First-principles data

Q: What does r2SCAN+SOC give for the (100) facet of Ir3Cu4Al3 (space group P2/m, monoclinic) (22.5 Å film) (remark: doubtful: the cells may differ in a second way, such as a distortion that only some of them made, so their differences needn't come from the stated change)?
A: The vacuum work function is 4.61 eV.

Task: estimate the MACE-MPA-0+D3(BJ) (machine-learned potential) result for AuInTe2 (space group I-42m, tetragonal).
Answer: lowest zone-centre optic mode frequency (negative when imaginary) 37.42 1/cm

Task: estimate the PET-OMat-S (machine-learned potential) result for Zr6FeSn2 (space group P-62m, hexagonal).
Answer: V/N 21.5 Å^3/atom

Q: What does SCAN+rVV10 give for a Si_N center (site 2 of 5) in In3Ga2N5 (space group Cm, monoclinic) (1 in 15)?
A: The M_tot per cell is 1.058 μB and the largest atomic spin magnetic moment is 0.206 μB.

Task: estimate the PBEsol result for Fe5Si (space group P4/mmm, tetragonal) (remark: doubtful: it relaxed to a cell whose proportions differ from the given one's by over 8%).
Answer: DOS near E_F (about ±0.2 eV) 1.042 states/eV per atom, DOS spin polarization near E_F 41.51 % and largest atomic spin magnetic moment 2.376 μB

Q: What does r2SCAN give for the (110) surface of Pd2AuSn4 (space group C2/m) (3.7 Å film)?
A: The DOS near E_F (about ±0.2 eV) is 0.626 states/eV per atom.

Q: What does r2SCAN+rVV10 give for the (101) facet of SrNi4Ga2 (space group I4/mcm, tetragonal) (7.9 Å film)?
A: The vacuum work function is 3.47 eV.

Task: estimate the HSE06 result for a sheet of MnCo2Se6 (space group C2/m) (2 layers).
Answer: DOS near E_F (about ±0.2 eV) 0.278 states/eV per atom, DOS spin polarization near E_F 11.54 % and largest atomic spin magnetic moment 3.585 μB

Task: estimate the HISS result for Cr7NiMo8B8 (space group Cm, monoclinic).
Answer: DOS near E_F (about ±0.4 eV) 0.430 states/eV per atom

Q: What does optB86b-vdW give for the (100) surface of Zr2Rh2Au (space group P4/mbm) (7.3 Å film) (remark: doubtful: the cells may differ in a second way, such as a distortion that only some of them made, so their differences needn't come from the stated change)?
A: The vacuum work function is 4.07 eV.

Task: estimate the r2SCAN result for a neutral C interstitial in NiHfP2 (space group P4/nmm) (32-atom cell).
Answer: maximum host-atom displacement Δr_max 0.309 angstrom

Q: What does r2SCAN+D3(BJ) give for a 2D slab of ZrSnSe4 (space group P2/c, monoclinic) (1 layer)?
A: The E_form is -0.87 eV/atom.

Task: estimate the HSE06 result for Sb substituting for B in CuBS2 (space group I-42d) (1 in 8) (remark: doubtful: it includes the strain energy of another functional's geometry).
Answer: substitution energy E_sub 3.48 eV

Q: What does PBEsol give for GdTi2Ir2 (space group Fmmm)?
A: The net magnetic moment μ is 1.49 μB per atom.

Task: estimate the PET-OMat-S (machine-learned potential) result for the (110) surface of HfPd2Ag (space group P4/mmm) (7.2 Å film).
Answer: E_surf 1.29 J/m^2

Task: estimate the DD-r2SCANH result for Ni substituting for Al in chalcopyrite AgAlS2 (space group I-42d) (1 in 10).
Answer: computed E_LUMO − E_HOMO 1.779 eV, M_tot per cell 3 μB and largest atomic spin magnetic moment 1.717 μB

Q: What does PBEsol give for neutral antisite vanadium on the gold sublattice in V5Au (space group Cmmm, orthorhombic) (24-atom cell, Au-rich)?
A: The formation energy is 0.02 eV.

Q: What does LDA give for the (100) surface of FePt2Ni (space group I-4m2) (3.7 Å film) (remark: doubtful: it includes the strain energy of another functional's geometry)?
A: The E_surf is 2.49 J/m^2.

Task: estimate the r2SCAN result for the (010) surface of Ag2SiTe3 (space group Cmc21) (3.8 Å film).
Answer: conduction band minimum below the vacuum level 3.83 eV

Q: What does HSE06 give for the (010) facet of Cu2CdGeSSe3 (space group Cm, monoclinic) (4.0 Å film)?
A: The ionisation energy is 6.23 eV.

Task: estimate the mBEEF result for the (0001) facet of MoIr3 (space group P63/mmc, hexagonal) (6.6 Å film).
Answer: vacuum work function 5.56 eV

Q: What does PBEsol give for the (10-10) facet of ZrTiN2 (space group P-3m1, trigonal) (3.6 Å film)?
A: The vacuum work function is 3.46 eV.

Task: estimate the HSE06 result for Sc2SbBi (space group P63/mmc, hexagonal).
Answer: bulk modulus B_0 68 GPa

Task: estimate the r2SCAN+D3(BJ)-ATM result for a Ta_Nb center (6-fold site) in Dion–Jacobson layered perovskite CsSr2Nb3O10 (1 in 6).
Answer: substitution energy E_sub -0.79 eV

Task: estimate the HSE06+D3 result for a sheet of MgPb2I6 (space group C2/m) (1 layer).
Answer: computed E_g (direct) 3.726 eV

Q: What does HSE06 give for a Zn_Ag center in CaAu10Ag2 (space group P-1, triclinic) (1 in 4)?
A: The substitution energy E_sub is -0.67 eV.

Task: estimate the r2SCAN result for ScAlSe2Te (space group Imm2, orthorhombic).
Answer: V/N 25.7 Å^3/atom

Q: What does PBEsol give for a neutral Fe vacancy in LiTl2FeF6 (space group Fm-3m) (40-atom cell)?
A: The M_tot per cell is 14 μB and the largest atomic spin magnetic moment is 3.990 μB.

Q: What does PET-OMAD-S (machine-learned potential) give for a Br_Se center (6-fold site) in Sb10Se3 (space group R-3m, rhombohedral) (1 in 12) (remark: doubtful: it includes the strain energy of another functional's geometry)?
A: The substitution energy E_sub is 0.26 eV.

Q: What does vdW-DF3-opt1 give for Li2NbVSe4 (space group P-6m2)?
A: The m_e* is 1.03 m_e.

Task: estimate the PBEsol result for the (111) facet of CoCu2 (space group Fm-3m, cubic) (12.5 Å film).
Answer: DOS near E_F (about ±0.2 eV) 1.630 states/eV per atom, DOS spin polarization near E_F -79.13 % and largest atomic spin magnetic moment 1.543 μB

Q: What does HSE06 give for the (100) facet of Y2Sc3GaN6 (space group C2/m, monoclinic) (6.9 Å film)?
A: The E_surf is 0.87 J/m^2.